Within r2SCAN, S at the Σ17 (410)[001] symmetric tilt grain boundary in fcc Cu (occupying Cu lattice sites, 1.26 solutes per nm²) is found to have a minimum S-Cu distance of 2.28 Å, a QTAIM (Bader) atomic charge of the S solute of -0.78 e and a grain boundary expansion relative to the clean boundary, measured along the boundary normal of 0.01 Å.